DFT results

SrMg3S4 (P4/mmm) by vdW-DF → volume 22 Å³/atom
Ba$_2$AuSi (R3m, #160) by HSE06 → min. optical phonon freq. at Γ (imag. as negative) 61.94 cm⁻¹
In$_3$SbS$_3$ (Cm, #8) by HSE06 → volume 31 Å³/atom
Li3SH (Pm-3m) by PBEsol → heat of formation -1.0 eV per atom